Crystal; Space group; Functional; Imaginary part of the interband dielectric function at 3 eV; Imaginary part of the interband dielectric function at 5 eV
IrMgNbRu; F-43m; DFT-r2SCAN; 35; 14